DFT results

Ag2Al2Se3S [#5], aluminum-site nickel (Ni_{Al}); the study of a defect (r2SCAN, against HSE06's band edges); mid-gap defect formation energy in the most favourable chemical-potential limit 0.72 eV; formation energy of the defect on its preferred site (Fermi level at midgap, most favourable chemical potentials) 0.72 eV
Cd4SeS3 [#31], interstitial carbon atom (C_{i}); the study of a defect (r2SCAN, against HSE06's band edges); mid-gap defect formation energy in the most favourable chemical-potential limit 4.56 eV; energy to form the interstitial from its elemental reservoir at a mid-gap Fermi level 4.56 eV
Bi2O2(SO4) [#15], interstitial hydrogen atom (H_{i}); the study of a defect (r2SCAN+rVV10, against HSE06's band edges); mid-gap defect formation energy in the most favourable chemical-potential limit 0.76 eV
yttrium gallium garnet (Y3Ga5O12) [#230], native oxygen interstitial (O_{i}); the study of a defect (r2SCAN, against HSE06's band edges); mid-gap defect formation energy in the most favourable chemical-potential limit 3.11 eV; energy to form the interstitial from its elemental reservoir at a mid-gap Fermi level 2.01 eV
Bi14WO24 [#1], bismuth-site strontium (Sr_{Bi}); the study of a defect (r2SCAN, against HSE06's band edges); mid-gap defect formation energy in the most favourable chemical-potential limit 0.22 eV
barium tetragermanate (BaGe4O9) [#150], germanium-site nickel (Ni_{Ge}); the study of a defect (r2SCAN, against HSE06's band edges); mid-gap defect formation energy in the most favourable chemical-potential limit 1.04 eV
MgHg2Cd2Se5 [I-4m2], interstitial F; the study of a defect (r2SCAN+rVV10, against HSE06's band edges); mid-gap defect formation energy in the most favourable chemical-potential limit 1.19 eV; energy to form the interstitial from its elemental reservoir at a mid-gap Fermi level -3.18 eV
Mg2GaSbN4 [#31], interstitial nickel atom (Ni_{i}); the study of a defect (r2SCAN, against HSE06's band edges); mid-gap defect formation energy in the most favourable chemical-potential limit 3.27 eV; energy to form the interstitial from its elemental reservoir at a mid-gap Fermi level 2.69 eV
Sr3AlAs3 [#64], arsenic-site carbon (C_{As}); the study of a defect (r2SCAN+rVV10, against HSE06's band edges); mid-gap defect formation energy in the most favourable chemical-potential limit 1.80 eV
Sr2Hf3O8 [#12], interstitial magnesium atom (Mg_{i}); the study of a defect (r2SCAN, against HSE06's band edges, with one trapped carrier's self-interaction removed); mid-gap defect formation energy in the most favourable chemical-potential limit -1.66 eV; energy to form the interstitial from its elemental reservoir at a mid-gap Fermi level -1.94 eV
PdSi64 [#215], interstitial iron atom (Fe_{i}); the study of a defect (r2SCAN, against HSE06's band edges); mid-gap defect formation energy in the most favourable chemical-potential limit 2.16 eV; energy to form the interstitial from its elemental reservoir at a mid-gap Fermi level 1.31 eV
Ca2Ge7O16 [#117], germanium-site zinc (Zn_{Ge}); the study of a defect (r2SCAN, against HSE06's band edges, with one trapped carrier's self-interaction removed); mid-gap defect formation energy in the most favourable chemical-potential limit 2.73 eV
2H-tungsten disulfide, sulfur-site phosphorus (P_{S}); the study of a defect (r2SCAN+rVV10, against HSE06's band edges); mid-gap defect formation energy in the most favourable chemical-potential limit 0.50 eV
Ge2SiSe6 [#15], silicon-site cobalt (Co_{Si}); the study of a defect (r2SCAN+rVV10, against HSE06's band edges); mid-gap defect formation energy in the most favourable chemical-potential limit 1.13 eV; formation energy of the defect on its preferred site (Fermi level at midgap, most favourable chemical potentials) 1.13 eV
Cu2P7 [#12], phosphorus-site hafnium (Hf_{P}); the study of a defect (r2SCAN, against HSE06's band edges); mid-gap defect formation energy in the most favourable chemical-potential limit 2.71 eV
bismuth oxytelluride (Bi2O2Te) [#139], tellurium-site antimony (Sb_{Te}); the study of a defect (r2SCAN, against HSE06's band edges); mid-gap defect formation energy in the most favourable chemical-potential limit 1.79 eV
Ba5Ge2N6 [#15], germanium-site vanadium; the study of a defect (r2SCAN, against HSE06's band edges); mid-gap defect formation energy in the most favourable chemical-potential limit -0.18 eV; formation energy of the defect on its preferred site (Fermi level at midgap, most favourable chemical potentials) -0.18 eV
beta-magnesium molybdate, native molybdenum interstitial (Mo_{i}); the study of a defect (r2SCAN, against HSE06's band edges); mid-gap defect formation energy in the most favourable chemical-potential limit 3.22 eV; energy to form the interstitial from its elemental reservoir at a mid-gap Fermi level 1.50 eV
As4S5 [P21/m], Ge on As's site; the study of a defect (r2SCAN+rVV10, against HSE06's band edges); mid-gap defect formation energy in the most favourable chemical-potential limit 1.14 eV
Al2GeTe [I-42d], Pd on Al's site; the study of a defect (r2SCAN+rVV10, against HSE06's band edges); mid-gap defect formation energy in the most favourable chemical-potential limit 3.21 eV
lanthanum gallium garnet (La3Ga5O12) [#230], interstitial hydrogen atom (H_{i}); the study of a defect (r2SCAN, against HSE06's band edges); mid-gap defect formation energy in the most favourable chemical-potential limit 0.29 eV
Ag2In2Se3S [#5], native silver interstitial (Ag_{i}); the study of a defect (r2SCAN+rVV10, against HSE06's band edges); mid-gap defect formation energy in the most favourable chemical-potential limit 0.67 eV; energy to form the interstitial from its elemental reservoir at a mid-gap Fermi level 0.67 eV
Ag2HgSiTe4 [I-42m], Zr on Ag's site; the study of a defect (r2SCAN+rVV10, against HSE06's band edges); mid-gap defect formation energy in the most favourable chemical-potential limit 2.66 eV
La3GaO6 [Cmc21], O vacancy; the study of a defect (r2SCAN, against HSE06's band edges); mid-gap defect formation energy in the most favourable chemical-potential limit 0.53 eV
Y3BiS6 [#11], interstitial silver atom (Ag_{i}); the study of a defect (r2SCAN, against HSE06's band edges); mid-gap defect formation energy in the most favourable chemical-potential limit 0.38 eV; formation energy of interstitial Ag at mid-gap, referenced to elemental Ag 0.38 eV
AgGaTeS [#9], gallium-site cobalt (Co_{Ga}); the study of a defect (r2SCAN+rVV10, against HSE06's band edges); mid-gap defect formation energy in the most favourable chemical-potential limit 0.50 eV
Ge4SiSe6 [#9], silicon-site mercury (Hg_{Si}); the study of a defect (r2SCAN+rVV10, against HSE06's band edges); mid-gap defect formation energy in the most favourable chemical-potential limit 0.15 eV
Cd2GeAs4 [#62], interstitial neon atom (Ne_{i}); the study of a defect (r2SCAN, against HSE06's band edges); mid-gap defect formation energy in the most favourable chemical-potential limit 0.92 eV; energy to form the interstitial from its elemental reservoir at a mid-gap Fermi level 0.92 eV
Cu2GeO3 [Cc], As on Ge's site; the study of a defect (r2SCAN, against HSE06's band edges, with one trapped carrier's self-interaction removed); mid-gap defect formation energy in the most favourable chemical-potential limit -0.02 eV; formation energy of the defect on its preferred site (Fermi level at midgap, most favourable chemical potentials) -0.02 eV
YZrO3 [#5], interstitial silver atom (Ag_{i}); the study of a defect (r2SCAN, against HSE06's band edges); mid-gap defect formation energy in the most favourable chemical-potential limit 3.39 eV; energy to form the interstitial from its elemental reservoir at a mid-gap Fermi level 3.33 eV
MgZnSn2As4 [#82], tin-site rhodium (Rh_{Sn}); the study of a defect (r2SCAN+rVV10, against HSE06's band edges); mid-gap defect formation energy in the most favourable chemical-potential limit 2.70 eV
Ag2CdGeS4 [#33], germanium-site nickel (Ni_{Ge}); the study of a defect (r2SCAN, against HSE06's band edges); mid-gap defect formation energy in the most favourable chemical-potential limit 1.44 eV